compound & space group & functional & remark & result \\
\hline
ordered Ge$_{0.125}$Si$_{0.875}$C & P3m1, #156 & DFT-PBE & doubtful: it includes the strain energy of another functional's geometry & formation energy -0.17 eV/atom \\
SnPSe$_{3}$ & C2/m, #12 & optB88-vdW & - & reciprocal of the direction-averaged inverse hole effective mass 0.432 mₑ \\